DFT results

With LAK, we obtain for monoclinic ordered Sb₂Se₀.₅Te₂.₅ [No. 12] (remark: doubtful: it includes the strain energy of another functional's geometry) a ΔHf of 0.0 eV atom⁻¹. With DFT-PBE, we obtain for ζ′-Ag₂Ga(101̄0) (13.6 Å film) a mean nearest-neighbor separation of 2.743 angstrom, an extent of the slab's atomic coordinates along the surface normal of 11.63 angstrom and a closest atom–atom distance of 2.683 angstrom. Calculations on HfTiC [Cmmm] with DFT-PBE yield an a of 7.073 angstrom, a lattice constant b of 7.703 angstrom, a length of lattice vector c of 3.257 angstrom, a crystallographic density Dx of 8.921 g/cm³, a mean nearest-neighbor separation of 2.181 angstrom and a closest atom–atom distance of 2.133 angstrom. Calculations on orthorhombic In₂GaSb₃ [No. 44] with DFT-r2SCAN yield a ΔHf of -0.2 eV atom⁻¹. Calculations on Au(111) (21.2 Å film) with DFT-PBEsol yield a mean nearest-neighbor separation of 2.900 angstrom, an extent of the slab's atomic coordinates along the surface normal of 19.00 angstrom and a closest atom–atom distance of 2.898 angstrom. Calculations on a neutral Pt vacancy in orthorhombic PtSi [Pnma] (32-atom cell, Si-rich) with optB88-vdW (remark: doubtful: it includes the strain energy of another functional's geometry) yield a formation enthalpy of 0.0 eV. With MACE-MPA-0 (machine-learned potential), we obtain for tetragonal CaFeCoAs₂(100) [No. 119] (5.8 Å film) (remark: doubtful: the cell's symmetry or starting geometry may have kept it from a lower structure) a surface energy per unit area of 1.2 J/m2. Calculations on Ta on the Hf site (site 2 of 2) in tetragonal ordered Hf₀.₇₅Zr₀.₂₅O₂ [No. 121] (1 in 12) with DFT-PBE yield an a of 5.089 angstrom, a length of lattice vector c of 10.47 angstrom, a mean dopant-site bond length (CN = 4) of 2.006 angstrom and a change in average atomic volume of -0.076 %. With DFT-r2SCAN, we obtain for cubic SiP₂ (remark: doubtful: it includes the strain energy of another functional's geometry) a ΔHf of -0.1 eV atom⁻¹. Calculations on monoclinic TiVSi₄ [No. 13] with MACE-MPA-0 (machine-learned potential) yield a bulk modulus K of 162 GPa. Calculations on a neutral missing Ga atom (site 1 of 3) in monoclinic ordered In₀.₄Ga₀.₆P₀.₂As₀.₈ [No. 8] (30-atom cell) with DFT-PBE (remark: doubtful: the moment doesn't fit the electron count, so bands are partly filled on this k-mesh) yield a calculated ε(lowest unoccupied) − ε(highest occupied) of 0.000 eV. With PET-MAD-S 1.6 (machine-learned potential), we obtain for monoclinic ordered Cd₀.₂₅Hg₀.₂₅Mg₀.₁₂₅Zn₀.₃₇₅Se [No. 8] a Voigt–Reuss–Hill shear modulus of 19.50 GPa, an isotropic Young's modulus in the Voigt–Reuss–Hill (VRH) scheme of 52.00 GPa, a maximum zone-centre vibrational frequency of the computational cell of 289.1 cm⁻¹ and an E_mix (ref. CdHgZn₂Se₄ and CdHgMg₂Se₄, both Pmm2) of 2.141 meV per atom. Calculations on orthorhombic CoPtGeSi(100) [No. 31] (8.7 Å film) with optB86b-vdW (remark: doubtful: it includes the strain energy of another functional's geometry) yield a surface energy per unit area of 2.0 J/m2. Calculations on hexagonal Rb₂CO₃(101̄1) [No. 193] (6.1 Å film) with MS2 yield a calculated lowest direct bandgap of 2.609 eV. Calculations on hexagonal ZrNiAl [No. 189] with DFT-PBE (remark: doubtful: it includes the strain energy of another functional's geometry) yield a ΔHf of -0.6 eV atom⁻¹. With DFT-PBEsol, we obtain for the (11-20) surface of TaMoC2 [P-6m2] (7.4 Å film) a surface energy per unit area of 3.3 J/m2. With DFT-PBEsol, we obtain for the (010) surface of CaMgC2N4 [C2/m] (5.2 Å film) an E_vac − E_VBM of 4.5 eV. Calculations on marcasite-type RuSb₂(010) (10.0 Å film) with DFT-r2SCAN yield a surface energy per unit area of 1.2 J/m2. Calculations on the (001) surface of diamond-cubic Ge [Fd-3m] (14.4 Å film, hydrogen-capped) with DFT-PBE yield a surface energy referenced to the bulk and molecular H₂ of 0.572 J/m2. With DFT (LDA), we obtain for cubic MnFe [No. 221] an average DOS within approximately ±0.2 eV of the Fermi level of 1.179 states/eV per atom, a mean carrier speed at the Fermi energy of 3.020 10⁵ m/s, a spin polarisation of the electronic states near the Fermi level of 51.90 % and a max. atomic spin moment ms of 1.565 Bohr magnetons. Calculations on hexagonal CaCuP(112̄0) [No. 194] (8.0 Å film) with DFT (LDA) (remark: doubtful: it includes the strain energy of another functional's geometry) yield a surface energy per unit area of 1.3 J/m2. With DFT-PBEsol, we obtain for orthorhombic ordered Sn₀.₅Ge₀.₅N(010) [No. 46] (7.8 Å film) an E_vac − E_VBM of 4.7 eV. Calculations on neutral B in an interstitial position in C15 HfZn₂ [No. 227] (24-atom cell, Zn-rich) with DFT-PBEsol yield a formation enthalpy of 1.4 eV. Calculations on the (110) surface of B2 NiAl [Pm-3m] (10.2 Å film) with DFT-PBEsol yield an average DOS within approximately ±0.2 eV of the Fermi level of 0.490 states/eV per atom. Calculations on Bi4S3Te3 [Cm] with MACE-MPA-0 (machine-learned potential) yield a lowest zone-center optical phonon frequency (negative if imaginary) of 30.02 cm⁻¹. Calculations on hexagonal Ti₃AgS₃(0001) [No. 194] (11.2 Å film) with DFT-PBEsol yield a WF of 3.9 eV. With DFT-r2SCAN, we obtain for trigonal InAl₂Sb₃(112̄0) [No. 156] (4.4 Å film) an E_vac − E_VBM of 5.3 eV. With DFT-PBEsol, we obtain for chalcopyrite LiInTe₂ [No. 122] a ΔHf of -0.6 eV atom⁻¹. Calculations on As on the Te site (site 1 of 3) in trigonal ordered PtSe₁.₂₅Te₀.₇₅ [No. 156] (1 in 9) with optB88-vdW yield an average DOS within approximately ±0.4 eV of the Fermi level of 0.314 states/eV per atom. Calculations on hexagonal InGa₃C₃ [No. 187] with DFT-PBEsol (remark: without LO-TO splitting) yield a highest phonon wavenumber at q = 0 (without LO–TO splitting) of 672 cm⁻¹. Calculations on a two-dimensional (2D) nanosheet of trigonal ordered GaTe₀.₅Se₀.₅ [No. 156] (3 layers) with PBE+D3(BJ) yield a mean nearest-neighbor separation of 2.514 angstrom, a thickness d from the bottommost to the topmost atom of 21.11 angstrom and an avg. interlayer spacing of 8.104 angstrom. Calculations on monoclinic YScN₂ [No. 12] with DFT-PBEsol yield a bulk modulus K of 187 GPa.